Computed values

At the MACE-MPA-0 (machine-learned potential) level, N$_{2}$NbTi (Pmm2) shows a lowest optical phonon frequency at Γ (imaginary shown as negative) of 179.1 cm^-1.
According to LDA, rutile TiO2 (P42/mnm) has a lowest optical phonon frequency at Γ (imaginary shown as negative) of 94.70 cm^-1.
At the GGA-PBEsol level, Be$_{3}$HgS$_{3}$Se (P3m1) shows a lowest optical phonon frequency at Γ (imaginary shown as negative) of 38.56 cm^-1.
According to MACE-MPA-0 (machine-learned potential), BeCu$_{3}$O$_{4}$ (Cm) has a lowest optical phonon frequency at Γ (imaginary shown as negative) of 59.86 cm^-1.
At the MACE-MPA-0 (machine-learned potential) level, PdSnTh (F$\bar{4}$3m) shows a lowest optical phonon frequency at Γ (imaginary shown as negative) of 118.2 cm^-1.
At the GGA-PBEsol level, hexagonal InGaO3 (P63/mmc) (+0.5% uniaxial strain along [0001]) shows a lowest optical phonon frequency at Γ (imaginary shown as negative) of 81.85 cm^-1, an ε$_{∞}$ (isotropic average) of 4.557 and a long-wavelength refractive index n$_{∞}$ averaged over polarisation directions of 2.135.
According to GFN1-xTB (tight binding), Al$_{3}$GaInP$_{5}$ (Imm2) has a lowest optical phonon frequency at Γ (imaginary shown as negative) of 57.95 cm^-1.
According to GGA-PBEsol, InN$_{4}$ScY$_{2}$ (P2/m) ((001) plane strained biaxially by -0.8%) has a lowest optical phonon frequency at Γ (imaginary shown as negative) of 105.0 cm^-1.
At the GGA-PBEsol level, CaFNSr (R3m) shows a lowest optical phonon frequency at Γ (imaginary shown as negative) of 123.7 cm^-1, an ε$_{∞}$ (isotropic average) of 4.628 and a long-wavelength refractive index n$_{∞}$ averaged over polarisation directions of 2.151.
At the GFN1-xTB (tight binding) level, Ge$_{3}$Sn (P$\bar{3}$m1) ((0001) plane strained biaxially by +1.5%) shows a lowest optical phonon frequency at Γ (imaginary shown as negative) of 31.23 cm^-1.
At the PET-OMat-S (machine-learned potential) level, NiAs-type NiTe (P6$_{3}$/mmc) (-1% uniaxial strain parallel to [0001]) shows a lowest optical phonon frequency at Γ (imaginary shown as negative) of 95.54 cm^-1.
At the rigid-ion Morse (force field) level, tetragonal BaO$_{3}$Ti (-0.5% uniaxial strain parallel to [001]) (remark: doubtful) shows a lowest optical phonon frequency at Γ (imaginary shown as negative) of 192.0 cm^-1.